First-principles data

ωB97M-V/SMD//B3LYP-D4 run on the aqueous cleavage of the Ge-Ge bond of GeH(GeH3)2-GeH3 (a cluster model of germanium) by HF with H3O⁺, 3 further explicit waters, etchant at 1 mol/L, its parts already together, dissociative path (remark: this method missed its lab check; no saddle was found, so a constrained structure stands in for it) finished: Gibbs energy change from the separated reactants to transition state 2 (formation of the Ge–F bond accompanied by hydrogen transfer) at 25 °C = 122.3 kJ/mol
HISS run on Ge dangling bond (backed by two O and one Ge) with added OH near the interface of GeO2 on Ge(001) (model 2), in the amorphous GeO₂, 1.2 Å away from interface 1 (remark: one site in one model; the site was built around H, so may be tight; a lower structure may be missing; not checked against measurements) finished: OH-radical binding energy (bound if >0), q = 0 before and after binding = 4.34 eV, binding energy of OH (positive for bound) referenced to the free OH radical, E_F at the valence-band maximum of Ge = 3.59 eV, OH binding energy vs. the free radical, positive when bound, E_F at Ge mid-gap = 4.06 eV, OH-radical binding energy, positive if bound, Fermi level at the conduction-band bottom of Ge = 4.07 eV
r2SCAN run on W_Sc at the Σ11 (113)[11̄0] STGB in L1₂ Al₃Sc, number of solute atoms per unit GB area = 0.9 nm⁻² finished: minimum W–Al separation = 2.66 Å, minimum W–Sc separation = 2.93 Å, Bader partial charge on the W solute = -2.87 e, additional expansion perpendicular to the boundary plane vs. the clean boundary = -0.04 Å
PBEsol on r²SCAN+rVV10 geometries run on β-Ga₂O₃(100) slab in vacuum (6 cation layers, bulk space group C2/m), orientation referred to a 12.2 × 3.0 × 5.8 Å cell, 2×1 in-plane repeat, clean slab, 2 Zn replacing Ga and 1 O vacancy per 35 Å² lateral cell, dopants at the surface cation layer (remark: the same calculation in r2SCAN+rVV10 missed its lab check) finished: E_seg relative to the middle of the film (negative means favorable) = -0.403 eV per Zn
PBEsol on HSE06 geometries run on m-HfO₂, scandium atom occupying a hafnium lattice site (Sc_Hf), charge +1, spin 1, about C1 symmetry, nucleus: O with 3 Hf at 2.04 to 2.14 Å, 2.71 Å from the atom with the most spin (remark: a lower, rearranged state exists) finished: isotropic ¹⁷O HFCC = -2.28 MHz, anisotropic part b of the ¹⁷O hyperfine interaction (A∥ = a_iso + 2b) = -4.55 MHz, ¹⁷O quadrupolar coupling constant C_Q = 0.72 MHz, local spin population from Voronoi analysis = 0.059 electrons
B3LYP-D4/C-PCM run on the second transition state in the aqueous cleavage of the B-O bond of BF2-OSi(OH)3 (a cluster model of borosilicate glass) by HF with HCl, 3 further explicit waters, etchant at 1 mol/L, its parts already together, associative path; at this point: H transfer finished: length of the B–O bond to the leaving group = 1.525 Å, magnitude of the imaginary wavenumber = 350 cm-1
r2SCAN run on am-In₂O₃, O atom (bonded to 4 In at 2.10 to 2.18 Å), melt-quench model no. 6, without defects (remark: such values missed their lab check; a learned potential made the glass) finished: C_Q(¹⁷O) = 2.21 MHz, asymmetry parameter η of the electric field gradient tensor = 0.75
harmonic transition-state theory on RPBE//rev-vdW-DF2 run on dissociation of adsorbed CoH(PF₃)₄ into adsorbed CoH(PF₃)₃ and PF₃ on mixed Co/Si-terminated CoSi(100) precovered with 20.5 cobalt atoms per nm², in-plane cell area 1.56 nm² (remark: may include the slab's own magnetism; the path may rise further; only an estimate, as no saddle converged; may be too fast, as any rise to the separated fragments isn't counted; further bonds break past the saddle) finished: log10 of the fraction of gas-phase collisions with the surface that lead to reaction at 300 °C = -16.3